Computed values

Within ωB97X-D3(BJ), the reactant complex of the gas-phase abstraction Ni(dmap)2 + OH → Ni(CH3N(CH3)CH2CH(CH2)O)(dmap) + H2O (doublet; dmap: 1-dimethylamino-2-propoxide) is found to have a C-H bond length (bond that breaks during the reaction) of 1.10 Å, a bond order (Mayer) of the C–H bond broken on going from reactants to products of 0.96, a d(O–H) for the bond formed by the reaction of 3.39 Å and an O-H MBO (bond formed on reaction) of 0.00.
Within ωB97X-D3(BJ), the product complex of the gas-phase reaction Si(CH3)3(N(CH3)2) + Si(O)(OSiH3)3 → Si(CH3)3(N(CH2)(CH3)) + Si(OH)(OSiH3)3 (doublet; second reactant: a molecular model of a non-bridging oxygen, which is an Si-O radical; surface modeled: silica) is found to have a C-H bond length (bond that breaks during the reaction) of 1.97 Å, a bond order (Mayer) of the C–H bond broken on going from reactants to products of 0.20, a d(O–H) for the bond formed by the reaction of 0.98 Å and an O-H MBO (bond formed on reaction) of 0.84.